Simulation summary

aminated monoclinic HfO2(001), with 3.8 bridging NH2 and 3.8 bridging OH per nm², surface Hf atom (bonded to 6 O; 1.7 Å below the adsorbate-free surface's top heavy atom) beside intact adsorbed Cl2, coverage 0.95 per nm² by PBEsol ΔSCF on r2SCAN+rVV10 geometries (remark: its lab check passed, but had no case like this; the surface is metastable, as it has a lower form; its calibration, in a metal, may not carry over; at best metastable, as a reacted form is lower; a bond of the surface opens; less sure for a transition metal in a compound) => core-level Hf 4f7/2 binding energy (from the vacuum level of the adsorbate-free surface, calibrated to one measured line) 20.50 eV
gas-phase protolysis Cu(hfac)(cod) + HI → Cu(cod)I + Hhfac, Hhfac: hexafluoroacetylacetone (enol), cod: 1,5-cyclooctadiene, hfac: hexafluoroacetylacetonate by PBE0-D3(BJ)//ωB97X-D3(BJ) (remark: the same calculation in ωB97M-V missed its lab check on transition metals' reaction enthalpies) => reaction enthalpy at 298 K -17.6 kJ/mol
extra iridium atom in a low-density model of amorphous SiO₂, charge +2, Fermi level at mid-gap, mean over cells' lowest sites by HSE06 on r2SCAN geometries (remark: not checked against measurements; the glass is a bond-switching model) => solution energy (against a free Ir atom) 0.69 eV
tungsten on Mo sites in the tetragonal MoSi₂(110) / Ti-terminated TiN(111) coincidence interface, one solute atom per 0.71 nm², matched at 4:9 surface cells, rotated by 0.1°, TiN strained by 0.9% and 0.6% by r2SCAN (remark: not checked against measurements; an idealized interface, with no sites tried inside the TiN; the conductor would break within itself first) => free-surface segregation energy from a substitutional site in bulk MoSi2 (negative if bound) (solute on the MoSi2 fracture surface) 0.00 eV